{"compound": "orthorhombic LaSeO", "space_group": "Cmce, No. 64", "method": "DFT (PBEsol)", "ΔE_f [eV per atom]": -2.66}
{"compound": "Ce2O2Cl5", "space_group": "Cmmm", "system": "-2.25% biaxial strain in the (010) plane, other dimensions held", "method": "hybrid DFT (HSE06)", "theoretical band gap [eV]": 0.00}